First-principles data

AlF3 adsorbed on bare Cu(111), coverage 1.14 per nm², intact by r2SCAN+rVV10 -> shortest bond from adsorbate Al to surface Cu 2.52 Å, shortest bond from adsorbate F to surface Cu 2.27 Å, largest change in Al-F bond length on adsorption 0.068 Å
AlH3(N(CH3)3) adsorbed on Al-terminated θ-CuAl2(001) precovered with 1.1 acac per nm², 1.83 nm² cell, acac: acetylacetonate by rev-vdW-DF2 -> shortest bond from adsorbate Al to surface Cu 2.57 Å, shortest bond from adsorbate Al to surface Al 2.69 Å, shortest bond from adsorbate H to surface Al 1.74 Å, Al-N bond length within the adsorbate 2.11 Å, C-N bond length within the adsorbate 1.48 Å, longest Al-H bond length within the adsorbate 1.79 Å